When the (001) facet of lanthanum iron silicide (LaFeSi₂) (space group Cmcm) (slab thickness = 4.0 Å) is calculated with PBEsol+SOC, the DOS near E_F (about ±0.2 eV) is 0.801 states/eV per atom, the highest spin magnetic moment among all atomic sites is 1.614 Bohr magnetons and the magnitude of the largest atomic orbital magnetic moment is 0.063 Bohr magnetons.
When the Nb-Cu compound Nb₃Cu₂ (space group I4/mmm) is calculated with r2SCAN, the theoretical band gap is 0.00 eV.
When the Hᵢ (q = 0) defect in copper iron sulfide (CuFe₂S₃) (space group Pnma) (vs. pure elements, 24 atoms/cell) is calculated with BEEF-vdW (remark: doubtful: it includes the strain energy of another functional's geometry), the formation enthalpy is 0.59 eV.
We ran PBEsol on the Fe-Co-Pd compound Fe₂CoPd₃ (space group P4/mmm) and found that its DOS near E_F (about ±0.2 eV) is 0.853 states/eV per atom, its spin polarization near the Fermi level is -67.55 %, its isotropic shear modulus μ (Hill approximation) is 93.42 GPa, its aggregate Young's modulus Y (VRH) is 242.6 GPa, its stiffness matrix element C11 is 373.3 GPa and its stiffness matrix element C12 is 75.92 GPa.
When the Cd_Ge defect in chalcopyrite MgGeP₂ (1/8 substitution) is calculated with HSE06 (remark: doubtful: it includes the strain energy of another functional's geometry), the ΔE_sub is 2.60 eV.
We ran LDA on the Zr_Ti defect (site 1 of 2) in titanium molybdenum carbide (Ti₄MoC₅) (space group R-3m) (8.33% Zr-doped) (remark: doubtful: the cell may not be fully relaxed) and found that its DOS near E_F (about ±0.4 eV) is 0.286 states/eV per atom.
When the (100) surface of Ni5Ge (space group Cmmm) (10.6 Å film) is calculated with r2SCAN, the DOS near E_F (about ±0.2 eV) is 0.900 states/eV per atom, the spin polarization near the Fermi level is -55.93 % and the highest spin magnetic moment among all atomic sites is 0.614 Bohr magnetons.
When the Hf_Sc defect in Sc-Ru-Ga compound ScRuGa₅ (space group P4/mmm) (1/4 substitution) is calculated with HSE06, the DOS near E_F (about ±0.4 eV) is 0.293 states/eV per atom.
We ran TASK on the V_N (q = 0) defect in NiC₂N₂S₂ (space group C2/m) (cell size N_atoms = 42) and found that its net spin magnetization integrated over the cell is 11 Bohr magnetons and its highest spin magnetic moment among all atomic sites is 1.491 Bohr magnetons.
We ran PET-OMAD-S (machine-learned potential) on the Ca-Mg-Y compound CaMg₂Y₃ (space group P4/mmm) and found that its min. optical phonon freq. at Γ (imag. as negative) is 69.03 cm⁻¹.
When the Hg_Ag defect in AgCNS (space group Pnnm) (1/8 substitution) is calculated with HSE06, the ΔE_sub is 1.29 eV.
When Ti₄N₂PSb (space group P-6m2) is calculated with LDA, the DOS near E_F (about ±0.4 eV) is 0.550 states/eV per atom.